MoTiTaS6 in P3m1, No. 156 / r2SCAN+D3(BJ) / volume 19 A^3/atom
TiSi2C3 in P3m1, No. 156, P = 5 GPa / MS0 / volume 11 A^3/atom